Q: What does r²SCAN, of the electrons alone, at long wavelengths give for PtSi2As2 (Pmmn)?
A: The real part of the refractive index is 3.606 and the birefringence δ is 0.575.